Relaxed structures from a DFT study of Mo on Ag's site at the 1/2⟨110⟩ edge dislocation in Ag (Fm-3m)

They can include metastable forms and reference structures, such as a clean host or a free molecule. Learned potentials proposed many of the starting structures, and made any amorphous part.

The defect in the perfect supercell (Ag287Mo, net moment 1.2 μB), relaxed in PBEsol with the first 48 atoms held:
288
Lattice="22.9323 0 0 11.4661 21.0646 0 0 0 9.93" pbc="T T T"
Ag 5.733 7.022 0
Ag 8.6 7.022 0
Ag 11.466 7.022 0
Ag 14.333 7.022 0
Ag 10.033 2.341 0.828
Ag 18.633 9.362 0.828
Ag 21.499 9.362 0.828
Ag 24.366 9.362 0.828
Ag 21.499 16.384 0.828
Ag 8.6 4.681 1.655
Ag 11.466 4.681 1.655
Ag 20.066 11.703 1.655
Ag 22.932 11.703 1.655
Ag 10.033 0 2.483
Ag 7.166 7.022 2.483
Ag 10.033 7.022 2.483
Ag 12.899 7.022 2.483
Ag 21.499 14.043 2.483
Ag 17.199 9.362 3.31
Ag 20.066 9.362 3.31
Ag 22.932 9.362 3.31
Ag 25.799 9.362 3.31
Ag 10.033 4.681 4.138
Ag 21.499 11.703 4.138
Ag 5.733 7.022 4.965
Ag 8.6 7.022 4.965
Ag 11.466 7.022 4.965
Ag 14.333 7.022 4.965
Ag 10.033 2.341 5.793
Ag 18.633 9.362 5.793
Ag 21.499 9.362 5.793
Ag 24.366 9.362 5.793
Ag 21.499 16.384 5.793
Ag 8.6 4.681 6.62
Ag 11.466 4.681 6.62
Ag 20.066 11.703 6.62
Ag 22.932 11.703 6.62
Ag 10.033 0 7.448
Ag 7.166 7.022 7.448
Ag 10.033 7.022 7.448
Ag 12.899 7.022 7.448
Ag 21.499 14.043 7.448
Ag 17.199 9.362 8.275
Ag 20.066 9.362 8.275
Ag 22.932 9.362 8.275
Ag 25.799 9.362 8.275
Ag 10.033 4.681 9.103
Ag 21.499 11.703 9.103
Ag 2.862 -0.002 0.001
Ag 8.599 0 0
Ag 11.467 0 0
Ag 17.201 7.019 0
Ag 20.066 7.02 0.001
Ag 22.932 7.02 0.002
Ag 17.201 14.044 0.001
Ag 20.067 14.044 0
Ag 22.933 14.044 0
Ag 25.799 14.043 0.001
Ag 11.457 21.049 0.002
Ag 31.544 21.047 0.003
Ag 25.802 21.062 0
Ag 28.67 21.061 0.004
Ag 1.433 2.338 0.831
Ag 4.299 2.339 0.827
Ag 7.165 2.34 0.828
Ag 12.9 2.339 0.828
Ag 15.765 2.339 0.828
Ag 18.632 2.338 0.832
Ag 21.498 2.336 0.83
Ag 7.166 9.365 0.827
Ag 10.033 9.365 0.827
Ag 12.899 9.364 0.827
Ag 15.768 9.359 0.827
Ag 27.23 9.359 0.828
Ag 10.034 16.402 0.808
Ag 12.905 16.383 0.825
Ag 15.765 16.385 0.826
Ag 18.633 16.385 0.827
Ag 24.367 16.384 0.829
Ag 27.236 16.384 0.827
Ag 30.096 16.38 0.827
Ag 11.458 18.725 1.642
Ag 14.329 18.724 1.649
Ag 28.67 18.721 1.649
Ag 31.549 18.722 1.641
Ag 2.869 4.684 1.656
Ag 5.732 4.679 1.655
Ag 14.332 4.679 1.656
Ag 17.196 4.683 1.658
Ag 20.066 4.677 1.658
Ag 22.931 4.677 1.659
Ag 8.6 11.707 1.653
Ag 11.467 11.707 1.654
Ag 14.335 11.702 1.652
Ag 17.199 11.704 1.655
Ag 25.799 11.704 1.655
Ag 28.664 11.701 1.654
Ag 17.197 18.725 1.657
Ag 20.064 18.725 1.655
Ag 22.934 18.724 1.655
Ag 25.803 18.723 1.658
Ag 4.298 0.001 2.482
Ag 7.164 0.001 2.482
Ag 12.901 0 2.482
Ag 15.768 -0.002 2.484
Ag 21.499 0.003 2.493
Ag 4.301 7.023 2.484
Ag 15.764 7.022 2.485
Ag 18.633 7.02 2.483
Ag 21.499 7.022 2.482
Ag 24.365 7.021 2.483
Ag 10.033 14.048 2.48
Ag 12.901 14.045 2.479
Ag 15.765 14.047 2.481
Ag 18.633 14.044 2.482
Ag 24.366 14.044 2.482
Ag 27.233 14.045 2.482
Ag 30.098 14.043 2.481
Ag 12.896 21.062 2.486
Ag 30.103 21.06 2.486
Ag 2.866 2.34 3.309
Ag 5.732 2.341 3.312
Ag 8.599 2.341 3.31
Ag 11.466 2.341 3.31
Ag 14.334 2.339 3.312
Ag 17.2 2.337 3.31
Ag 20.065 2.339 3.315
Ag 22.932 2.338 3.315
Ag 5.734 9.364 3.311
Ag 8.599 9.363 3.309
Ag 11.466 9.363 3.309
Ag 14.332 9.364 3.311
Ag 11.465 16.387 3.301
Ag 14.33 16.387 3.309
Ag 17.198 16.385 3.309
Ag 20.066 16.384 3.312
Ag 22.933 16.383 3.311
Ag 25.8 16.384 3.311
Ag 28.668 16.384 3.311
Ag 31.534 16.386 3.302
Ag 4.299 4.68 4.139
Ag 7.166 4.682 4.138
Ag 12.9 4.682 4.138
Ag 15.767 4.678 4.14
Ag 18.632 4.679 4.139
Ag 21.499 4.684 4.139
Ag 24.364 4.681 4.138
Ag 7.168 11.703 4.137
Ag 10.033 11.7 4.137
Ag 12.9 11.705 4.136
Ag 15.765 11.706 4.136
Ag 18.632 11.702 4.137
Ag 24.366 11.702 4.137
Ag 27.233 11.704 4.136
Ag 12.898 18.725 4.139
Ag 15.761 18.726 4.137
Ag 18.632 18.724 4.138
Ag 21.499 18.724 4.138
Ag 24.366 18.724 4.138
Ag 27.237 18.723 4.139
Ag 30.1 18.724 4.136
Ag 32.965 18.724 4.138
Ag 2.864 -0.001 4.965
Ag 5.732 0 4.964
Ag 8.599 0.001 4.965
Ag 11.466 0 4.964
Ag 14.334 -0.001 4.967
Ag 17.2 7.02 4.965
Ag 20.066 7.021 4.967
Ag 22.933 7.021 4.967
Ag 25.798 7.021 4.964
Ag 8.6 14.046 4.961
Ag 11.467 14.045 4.961
Ag 14.332 14.047 4.965
Ag 17.199 14.045 4.963
Ag 20.066 14.043 4.965
Ag 22.933 14.043 4.965
Ag 25.8 14.043 4.964
Ag 28.666 14.044 4.966
Ag 11.464 21.062 4.973
Ag 28.668 21.061 4.966
Ag 31.533 21.061 4.975
Ag 1.434 2.341 5.795
Ag 4.299 2.339 5.793
Ag 7.166 2.34 5.793
Ag 12.899 2.34 5.794
Ag 15.767 2.337 5.795
Ag 18.631 2.339 5.796
Ag 21.499 2.336 5.796
Ag 7.167 9.363 5.792
Ag 10.033 9.362 5.794
Ag 12.899 9.364 5.792
Ag 15.768 9.362 5.79
Ag 27.231 9.361 5.791
Ag 10.033 16.381 5.782
Ag 12.895 16.388 5.79
Ag 15.764 16.386 5.792
Ag 18.631 16.384 5.793
Ag 24.368 16.383 5.794
Ag 27.234 16.383 5.794
Ag 30.102 16.387 5.789
Ag 2.868 4.683 6.622
Ag 5.733 4.68 6.62
Ag 14.333 4.68 6.62
Ag 17.197 4.682 6.623
Ag 20.065 4.677 6.621
Ag 22.932 4.677 6.622
Ag 8.601 11.707 6.617
Ag 11.466 11.707 6.618
Ag 14.336 11.701 6.617
Ag 17.2 11.705 6.619
Ag 25.8 11.705 6.62
Ag 28.663 11.7 6.619
Ag 11.449 18.727 6.634
Ag 14.328 18.727 6.627
Ag 17.195 18.726 6.617
Ag 20.064 18.725 6.621
Ag 22.934 18.724 6.621
Ag 25.801 18.724 6.618
Ag 28.669 18.725 6.627
Ag 31.54 18.724 6.633
Ag 1.436 0.004 7.448
Ag 4.296 0 7.449
Ag 7.165 -0.001 7.447
Ag 12.899 -0.001 7.449
Ag 15.766 -0.001 7.45
Ag 4.302 7.025 7.447
Ag 15.764 7.025 7.448
Ag 18.633 7.019 7.449
Ag 21.499 7.019 7.448
Ag 24.366 7.019 7.448
Ag 10.034 14.048 7.446
Ag 12.9 14.046 7.444
Ag 15.767 14.045 7.447
Ag 18.632 14.045 7.447
Ag 24.367 14.045 7.448
Ag 27.233 14.045 7.448
Ag 30.099 14.046 7.444
Ag 18.627 0.001 7.45
Ag 32.964 21.046 7.468
Ag 2.866 2.341 8.278
Ag 5.733 2.341 8.275
Ag 8.598 2.341 8.276
Ag 11.465 2.341 8.276
Ag 14.331 2.34 8.275
Ag 17.198 2.341 8.279
Ag 20.067 2.334 8.277
Ag 22.93 2.333 8.277
Ag 5.735 9.365 8.276
Ag 8.6 9.365 8.274
Ag 11.466 9.364 8.274
Ag 14.331 9.365 8.276
Ag 11.454 16.402 8.273
Ag 14.328 16.388 8.272
Ag 17.196 16.387 8.275
Ag 20.065 16.384 8.276
Ag 22.933 16.384 8.276
Ag 25.802 16.384 8.278
Ag 28.67 16.386 8.274
Ag 31.541 16.399 8.274
Ag 4.301 4.683 9.102
Ag 7.167 4.682 9.102
Ag 12.899 4.681 9.103
Ag 15.764 4.681 9.105
Ag 18.634 4.675 9.105
Ag 21.5 4.68 9.105
Ag 24.363 4.676 9.103
Ag 7.169 11.708 9.102
Ag 10.032 11.704 9.101
Ag 12.898 11.709 9.101
Ag 15.768 11.703 9.101
Ag 18.633 11.703 9.102
Ag 24.365 11.702 9.103
Ag 27.231 11.701 9.103
Ag 12.878 18.725 9.102
Ag 15.766 18.725 9.102
Ag 18.632 18.725 9.102
Ag 21.499 18.724 9.103
Ag 24.366 18.724 9.104
Ag 27.232 18.723 9.103
Ag 30.12 18.723 9.103
Mo 32.965 18.724 9.103
Ag 5.73 -0.001 9.928
Ag 25.797 7.019 9.929
Ag 11.465 14.05 9.928
Ag 14.334 14.043 9.926
Ag 28.666 14.043 9.927
Ag 8.602 14.052 9.928
